Compound  Space group  System  Method  Remark  Result
HgAg$_2$GeS$_4$  I$\bar{4}$2m  Al$_\text{Ge}$ center, at the defect's most favorable μ limit  r2SCAN with HSE06 band edges  further charges may be stable  defect formation energy at the valence band maximum (q = +2) 1.27 eV; defect formation energy at the valence band maximum (q = +1) 1.02 eV; defect formation energy at the valence band maximum (q = -1) 1.12 eV
CuAlTe0.208S1.792  I-42d  random alloy  r2SCAN+rVV10  -  mixing enthalpy ΔH$_{mix}$ 23.9 meV per atom; regular-solution interaction parameter 0.512 eV per shared site; density 3.82 g/cm3; relative excess volume V^E/V$_{Vegard}$ -0.1 %